Computed values

CoSi (C2/m) by LAK (remark: doubtful: it includes the strain energy of another functional's geometry) => ΔE relative to P213 94.46 meV per atom
PbLaRbF6 (P3, no. 143) by r2SCAN+rVV10 => directional harmonic mean hole mass ⟨1/m_h*⟩⁻¹ 3.855 m0
AgCuF6 (P312), +3.6% shear strain between [11-20] and [1-100] by PBEsol+SOC => net spin moment 0.00 Bohr magnetons per atom
CdSbCl (P21/m, no. 11) by PET-OMAD-S+D3(BJ) (machine-learned potential) (remark: doubtful: this method may have relaxed the cell to another structure than the given one) => bulk modulus K 34 GPa
Ca5B3O9F (Cm) by r²SCAN => softest optical mode frequency at q = 0 (negative if unstable) 35.55 cm⁻¹, ε_∞ (isotropic average) 2.787, static refractive index n(0) averaged over directions 1.669
CsCuI2 (P4/nmm) by r2SCAN+D4 => directional harmonic mean hole mass ⟨1/m_h*⟩⁻¹ 0.718 m0
BaMgPdCd (R3m) by r²SCAN => E_form -0.45 eV per atom
TaNa3Se4 (I-42m, no. 121) by HSE06 => electron effective mass m* 0.97 m0
GdBr2I (Cmcm, no. 63) by r²SCAN => net spin moment 1.75 Bohr magnetons per atom
AlCuY2 (Fm-3m, no. 225) by GGA-PBEsol => softest optical mode frequency at q = 0 (negative if unstable) 59.86 cm⁻¹
IrCuAl2 (P-6m2) by HSE06 => softest optical mode frequency at q = 0 (negative if unstable) 83.05 cm⁻¹
carbon monoxide (CO) (P213, no. 198) by r2SCAN+rVV10 => calculated lowest direct bandgap 6.339 eV